## CsPuCl6 (space group C2/m)
r2SCAN+rVV10 results
first-neighbor distance r(Pu–Cl): 2.50 Å
first-neighbor distance r(Cs–Cl): 3.65 Å

## Au1 Zn2 (space group Pnma, #62)
r2SCAN results
first-neighbor distance r(Au–Zn): 2.65 Å
NN Zn–Zn separation: 2.71 Å

## Au1 Cu1 Zr1 (space group I4mm, #107)
r2SCAN results
first-neighbor distance r(Cu–Au): 2.77 Å
first-neighbor distance r(Zr–Au): 2.80 Å

## Ni1 Ru1 Sb2 Ti2 (space group I$\bar{4}$2d, #122)
r2SCAN results
first-neighbor distance r(Ni–Sb): 2.56 Å
first-neighbor distance r(Ti–Ru): 2.59 Å

## Nb1 Zn4 Zr3 (space group P4/mmm, #123)
r2SCAN results
first-neighbor distance r(Nb–Zn): 2.77 Å
first-neighbor distance r(Zr–Zn): 2.87 Å

## C$_{10}$H$_{10}$N$_4$O$_2$ (space group C2/c, #15)
r2SCAN+rVV10 results
first-neighbor distance r(C–H): 1.08 Å
first-neighbor distance r(C–O): 1.21 Å
first-neighbor distance r(C–N): 1.32 Å

## Ir1 V3 Zr2 (space group P6$_3$/mmc, #194)
r2SCAN results
NN V–V separation: 2.54 Å
first-neighbor distance r(V–Ir): 2.62 Å
first-neighbor distance r(Zr–V): 3.01 Å

## Mg1 Pd5 Zn2 (space group I4/mmm, #139)
r2SCAN results
first-neighbor distance r(Pd–Zn): 2.59 Å
first-neighbor distance r(Mg–Pd): 2.78 Å
NN Pd–Pd separation: 2.78 Å

## Ti5Rh4In (space group P4/mmm)
r2SCAN results
first-neighbor distance r(Ti–Rh): 2.63 Å
NN In–In separation: 2.95 Å

## Ag1 Ga2 La2 (space group C2/m, #12)
r2SCAN results
NN Ga–Ga separation: 2.52 Å
first-neighbor distance r(Ag–Ga): 2.69 Å
first-neighbor distance r(La–Ag): 3.20 Å
first-neighbor distance r(La–Ga): 3.21 Å

## Ti2Pt2SnSi (space group Pm)
r2SCAN results
first-neighbor distance r(Ti–Pt): 2.49 Å
first-neighbor distance r(Pt–Si): 2.50 Å
first-neighbor distance r(Pt–Sn): 2.63 Å

## Cl12 Rb1 V3 (space group P$\bar{3}$, #147)
r2SCAN+U+rVV10 results
first-neighbor distance r(V–Cl): 2.15 Å
first-neighbor distance r(Rb–Cl): 3.34 Å

## Ta14WIr (space group Cmmm)
r2SCAN results
first-neighbor distance r(Ta–W): 2.77 Å
first-neighbor distance r(Ta–Ir): 2.78 Å
NN Ta–Ta separation: 2.83 Å

## Mn1 Te4 V2 (space group Fd$\bar{3}$m, #227)
r2SCAN+rVV10 results
first-neighbor distance r(Mn–Te): 2.64 Å
first-neighbor distance r(V–Te): 2.78 Å

## Cu7 Ni4 Rh1 (space group P$\bar{1}$, #2)
r2SCAN results
NN Cu–Cu separation: 2.47 Å
first-neighbor distance r(Ni–Cu): 2.47 Å
first-neighbor distance r(Rh–Cu): 2.53 Å

## Ba2Sb (space group I4/mmm)
r2SCAN+rVV10 results
first-neighbor distance r(Ba–Sb): 3.52 Å